[r2SCAN meta-GGA] CsKHgF₆ in P3m1, same cell size and shape as CsRbHgF₆: average distance from the K site to its 12 nearest neighbors = 3.071 Å